[r2SCAN ΔSCF] amorphous-phase InGaZnO4, O atom (neighbours Ga at 1.82 Å (which has 4 O), Zn at 1.91 Å (4 O), In at 2.27 Å (6 O); 1.47 Å from the defect) at an O vacancy (charge +2; the missing O was bonded to 1 In and 2 Ga; nearest metals Ga at 1.9 Å, Ga at 2.2 Å, In at 2.3 Å, Zn at 2.8 Å and Zn at 2.9 Å) (remark: not checked against measurements; a learned potential made the glass; without the cell's charged background, about 0.2 eV higher per unit of positive charge): O 1s core-level binding energy shift relative to the O average in the defect-free film = 0.39 eV
[HSE06 ΔSCF on r2SCAN+rVV10 geometries] dehydrated amorphous SiO2 with strained, exposed Si sites and 1.4 free OH/nm², O atom (bonded to C, and to Si of the surface) of intact adsorbed MeCHO, areal coverage of 0.69 per square nanometer (remark: not checked against measurements; one small patch, and a learned potential made the glass; the surface is metastable, as it has a lower form; at best metastable, as a reacted form is lower; less sure, as electrons probably drifted into a level that the hole pulls down): core-level O 1s binding-energy shift (relative to O bonded to C in gaseous MeCHO) = 2.28 eV
[LAK ΔSCF on r2SCAN geometries] amorphous In-Ga-Zn-O (In:Ga:Zn = 4:2:3), hydroxyl's O at an O vacancy holding two H (charge +2) (remark: a learned potential made the glass; without the cell's charged background, about 0.2 eV higher per unit of positive charge): O 1s BE shift vs. the defect-free film's O mean (average of 6 sites) = 1.80 eV, O 1s BE shift vs. the defect-free film's O mean (lowest of 6 sites) = 1.36 eV, highest O 1s core-level shift among 6 sites, relative to the mean O 1s binding energy of the defect-free film = 2.24 eV
[r2SCAN ΔSCF] non-crystalline HfO2 confined between the (001) faces of two Ti3AlC electrodes, O atom (bonded to 2 Hf at 2.00 to 2.03 Å and 1 Ti at 2.00 Å; 2.8 Å from the defect's centre; 2.0 Å into the amorphous HfO2 from the electrode's outer plane) at an O vacancy (1.8 Å into the amorphous HfO2 from the electrode's outer plane) in a stack (remark: atoms' shifts narrowly missed their lab check; one small model of the interface; the stack's own moments are left out; the shift's zero is unsure by a few tenths of an eV): O 1s binding energy minus its average over sites 3 to 5.5 Å from the metal in amorphous HfO2 without the defect = -0.58 eV
[r2SCAN ΔSCF on HSE06 geometries] all-amorphous Al2O3-on-InGaZnO4 stack, O atom (bonded to 3 Al at 1.77 to 2.00 Å; 2.2 Å from the defect's centre; 5.4 Å into the amorphous Al2O3 from the interface) at an O vacancy (charge +2; 5.1 Å into the amorphous Al2O3 from the interface) in a stack (remark: atoms' shifts narrowly missed their lab check; one small model of the interface; includes a wider rearrangement of the stack; the band offset between the layers probably has the wrong sign): O 1s binding energy shift relative to the average inside the defect-free amorphous InGaZnO4 = 1.65 eV
[LAK ΔSCF on r2SCAN geometries] amorphous In-Ga-Zn-O (In:Ga:Zn = 5:1:6), O atom (neighbours Zn at 1.98 Å (which has 4 O), Zn at 1.98 Å (4 O), Zn at 2.04 Å (4 O), In at 2.09 Å (5 O); 3.14 Å from the defect) at an O vacancy holding one H (charge +1; as H on metal; the missing O was bonded to 1 In, 1 Ga and 1 Zn; nearest metals Zn at 1.8 Å, Ga at 2.0 Å, In at 2.7 Å, Zn at 3.3 Å and Zn at 3.4 Å) (remark: not checked against measurements; a learned potential made the glass; without the cell's charged background, about 0.2 eV higher per unit of positive charge): O 1s core-level binding energy shift relative to the O average in the defect-free film = -0.01 eV
[PBEsol ΔSCF on HSE06 geometries] amorphous Al2O3 on amorphous In3GaZn2O8, O atom (bonded to 1 H at 0.98 Å, 1 Zn at 1.99 Å and 1 In at 2.15 Å; bonded to the added H; 1.5 Å into the amorphous In3GaZn2O8 from the interface) at an O vacancy with added 2 H (charge +4; 2.0 Å into the amorphous In3GaZn2O8 from the interface) in a stack (remark: atoms' shifts narrowly missed their lab check; one small model of the interface; includes a wider rearrangement of the stack; the passivant doesn't stay bonded at the defect; a final state kept from drawing electrons into an empty level): O 1s BE shift vs. the same atom without the defect = 2.35 eV, O 1s core-level shift in the initial-state approximation, with respect to the same atom in the absence of the defect = 1.58 eV, final-state contribution to the O 1s core-level shift relative to the same atom without the defect = 0.77 eV
[HSE06 ΔSCF] SiO2 on Si3N4, O atom (bonded to 2 Si at 1.63 to 1.66 Å with an angle of 121°; 1.0 Å into the amorphous Si3N4 from the interface) in a stack (remark: atoms' shifts narrowly missed their lab check; one small model of the interface; includes this model's interface dipole): ΔE_B(O 1s) referenced to the average line position inside the a-SiO2 layer = -0.60 eV
[r2SCAN ΔSCF on r2SCAN+rVV10 geometries] (001) facet of monoclinic-phase HfO2, fluorinated to 7.6 bridging F per nm², O atom (bonded to H and C, and to Hf of the surface; donating an H bond to O) of intact adsorbed MeOH, areal coverage of 0.95 per square nanometer (remark: not checked against measurements; one of several forms of this termination; the surface is metastable, as it has a lower form): O 1s BE shift from O bonded to H and C in methanol vapor = 0.29 eV, initial-state part of the O 1s shift (relative to O bonded to H and C in gaseous MeOH) = 2.26 eV, final-state (screening) part of the O 1s shift (relative to O bonded to H and C in gaseous MeOH) = -1.97 eV
[r2SCAN ΔSCF on HSE06 geometries] amorphous Al2O3 on amorphous SiO2, O atom (bonded to 3 Al at 1.79 to 1.84 Å; 2.5 Å from the defect's centre; 5.2 Å into the amorphous Al2O3 from the interface) at an O vacancy (charge -2; 4.4 Å into the amorphous Al2O3 from the interface) in a stack (remark: atoms' shifts narrowly missed their lab check; one small model of the interface; includes a wider rearrangement of the stack): O 1s binding energy shift relative to the average inside the defect-free amorphous Al2O3 = -1.27 eV
[r2SCAN ΔSCF on HSE06 geometries] HfO2/SiO2 on Si(001) (model 2), O atom (bonded to 2 Si at 1.62 to 1.70 Å with an angle of 129°; 3.3 Å from the defect's centre; 1.1 Å into the amorphous SiO2 from the Si/SiO2 interface at the channel's lower face) at a Si dangling bond (backed by three Si) (charge -1; 0.3 Å into the Si from the Si/SiO2 interface at the channel's lower face) in a stack (remark: atoms' shifts narrowly missed their lab check; one small model of the interface): O 1s BE shift vs. the same atom without the defect = -0.56 eV
[r2SCAN ΔSCF] wurtzite OZn, antimony at the zinc position, charge +1, atom: O with 1 Sb at 2.04 Å and 3 Zn at 2.08 to 2.09 Å, 2.0 Å from the defect (remark: such values missed their lab check): O 1s core-level shift relative to the perfect crystal = 1.06 eV, O 1s initial-state CLS vs. defect-free bulk = 1.42 eV, screening contribution to the O 1s binding-energy shift with respect to the pristine crystal = -0.36 eV